Crystal & Symmetry & Functional & Result & measured \\
\hline
K2Ti2O5 & C2/m & r²SCAN & density 3.01 g/cm³; cohesive energy 5.72 eV/atom & - \\
monoclinic Cs5BiCrO3 & P2_1/m & r²SCAN & magnetic moment 0.00 μB/atom & - \\
Y2FeCo3 & P63/mmc & GGA-PBE & largest atomic moment 2.37 μB; magnetisation 0.61 T; size of the spin polarisation at Fermi level 56 %; lead of parallel spins over the best other order 11.9 meV per magnetic atom & - \\
trigonal GeTc2O6 & P-31m & r²SCAN & largest atomic moment 1.06 μB; magnetisation 0.00 T; lead of parallel spins over the best other order -57 meV per magnetic atom & - \\
tetragonal Na2BeSnS4 & I-4 & HSE & theoretical band gap 3.43 eV & - \\
BiBr & C2/m & r2SCAN+rVV10 & density 6.90 g/cm³; energy above competing phases 17 meV/atom; cohesive energy 2.54 eV/atom & - \\
tavorite LiFe(PO4)(OH) & - & r²SCAN & largest atomic moment 3.99 μB; magnetisation 0.00 T; lead of parallel spins over the best other order -78 meV per magnetic atom & - \\
YRhPtSi2 & P4/nmm & r²SCAN & formation energy -1.20 eV/atom & - \\
CdBeS2 & F-43m & r²SCAN & density 3.90 g/cm³; energy above competing phases 159 meV/atom; cohesive energy 3.55 eV/atom & - \\
A7 P & R-3m & optB86b-vdW & formation energy 0.01 eV/atom & P (red): formation enthalpy = -0.18 eV/atom (298 K) \\
rhombohedral Li2C3Se & R32 & r²SCAN & density 2.45 g/cm³; cohesive energy 5.42 eV/atom; states at Fermi level 0.001 per eV per atom & - \\
Li3Co2O5 & P-1 & r2SCAN+U & largest atomic moment 0.83 μB; magnetisation 0.00 T; lead of parallel spins over the best other order -6 meV per magnetic atom & - \\